{"compound": "TaNbFe₂B₂", "space_group": "Amm2", "method": "DFT (PBEsol)", "density of states within about 0.4 eV of the Fermi level [states/eV per atom]": 0.418, "spin polarisation near the Fermi level [%]": -9.48, "largest spin moment on one atom [μB]": 2.135}